DFT results

gas-phase electron-impact dissociative ionization e + RuFCl3 → RuFCl2⁺ + Cl + 2e by ωB97M-V//ωB97X-D3(BJ) (remark: not checked against measurements; a ground state's spin is unsure) => thermochemical threshold energy at 0 K 12.29 eV
amorphous In-Ga oxide (In:Ga = 2:1), Ga atom (bonded to 4 O; 3.51 Å from the defect) at an O vacancy (charge +2; the missing O was bonded to 3 In and 1 Ga; nearest metals In at 2.1 Å, Ga at 2.1 Å, In at 2.4 Å, In at 2.7 Å and Ga at 3.1 Å) by r²SCAN (remark: not checked against measurements; a learned potential made the glass; without the cell's charged background, about 0.2 eV higher per unit of positive charge; with the core hole its sign may differ) => initial-state Ga 1s binding-energy shift (relative to its element's mean in the defect-free film) 0.67 eV, initial-state Ga 1s binding-energy shift (relative to the same atom without the defect) 0.58 eV
dissociative electron ionisation of isolated HfCl(NH2)2 (products: HfCl(NH2), NH2⁺, 2 e⁻) by r2SCAN-D4//ωB97X-D3(BJ) (remark: not checked against measurements; the spin-orbit correction may lower a closed shell slightly too much) => thermochemical threshold energy at 0 K 15.66 eV
scission of chemisorbed SiF4 into adsorbed SiF3 and adsorbed F on CsCl-type RuSi(110) with Ru/Si termination by harmonic transition-state theory on RPBE//rev-vdW-DF2 (remark: DFT didn't follow the whole path) => log10 of the forward rate constant in s⁻¹ (200 °C) -1.8, log10 of the forward rate constant in s⁻¹ (300 °C) 0.5, log10 of the forward rate constant in s⁻¹ (400 °C) 2.2, log10 of the backward rate constant in s⁻¹ (300 °C, per site at unit coverages) 0.3, log10 of the reaction probability per collision from the gas (300 °C) -15.4
gadolinium-doped wurtzite GaN (33.3% of cation sites), (0001) film, +3% biaxial strain, one Ga32Gd16N48 SQS by GGA-PBEsol (remark: not checked against measurements) => static permittivity perpendicular to c (at fixed strain) 13.66, static permittivity along c (at fixed strain) 18.01
O vacancy with added F near the amorphous HfO2/amorphous InGa3Zn2O8 interface, 1.4 angstroms inside the InGa3Zn2O8 (amorphous) from interface 1 by HISS (remark: one site in one model; includes a wider rearrangement of the stack; a lower structure may be missing; not checked against measurements) => passivation reaction energy (negative if exothermic) exchanging atoms with F2 molecules (Fermi level at mid-gap of amorphous InGa3Zn2O8) -2.21 eV, passivation reaction energy (negative if exothermic) from HF, releasing 1/2 H2 (Fermi level at mid-gap of amorphous InGa3Zn2O8) 0.83 eV
the gas-phase reaction GaEt3(OH2) → GaEt3 + H2O by PBE0-D3(BJ) (remark: this method missed its lab check) => bond dissociation enthalpy at 298 K 35.1 kJ/mol, reaction entropy at 298 K and 1 bar 132 J/(mol K)
Si3N4(0001) (β phase, NH2: 6.0 nm⁻², NH: 6.0 nm⁻²), O atom (bonded to C and Hf; accepting an H bond from N; one of 4 alike) of intact adsorbed Hf(OiPr)4, θ = 0.67 nm⁻² by r2SCAN ΔSCF on r2SCAN+rVV10 geometries (remark: not checked against measurements) => core-level O 1s binding-energy shift (relative to O bonded to C and Hf in gaseous Hf(OiPr)4) -1.45 eV, initial-state part of the O 1s shift (relative to O bonded to C and Hf in gaseous Hf(OiPr)4) -0.60 eV, final-state (screening) part of the O 1s shift (relative to O bonded to C and Hf in gaseous Hf(OiPr)4) -0.85 eV